## bare, siloxane-bridged (0001) surface of α-quartz SiO2, reaction SiH(NMe2)3 → SiH(NMe2)2* + NMe2* (dissociative adsorption), 1.44 nm² supercell
RPBE//r²SCAN+rVV10 results
remark: r2SCAN+rVV10 missed its lab check on barriers; may be largely strain
E_act (adsorbed reactants → TS): 4.40 eV
relative energy of the TS (separated reactants = 0): 4.76 eV
overall reaction barrier, taken as the largest uphill energy difference from any earlier to any later state: 4.76 eV

## H-covered Si(100)-(2×1) at 1 ML (one H per dimer atom), reaction Si-H* + VOCl3 → Si-VOCl2* + HCl (ligand exchange on a hydrogen-ended surface), 1.18 nm² surface cell
RPBE//r²SCAN+rVV10 results
remark: not checked against measurements
barrier height referenced to the adsorbed state: 1.64 eV
saddle-point energy relative to the separated reactants: 1.95 eV
Eb,rev referenced to the adsorbed products: 0.11 eV